Computed values

tetragonal SnHfO₄ (P4/mmm, no. 123); HSE; computed band gap Eg 2.25 eV
rhombohedral Co₃IrSi₄ (R3, no. 146); r²SCAN; computed band gap Eg 0.00 eV